| Compound | Space group | Theory | Remark | Result |
|---|---|---|---|---|
| ordered SrS₀.₈Se₀.₂ | C2/m | r²SCAN | - | orientationally averaged effective hole mass (harmonic average) 0.551 mₑ |
| LiZrPdAl | P4̄3m | AM05 | doubtful: it includes the strain energy of another functional's geometry | heat of formation -0.49 eV atom⁻¹ |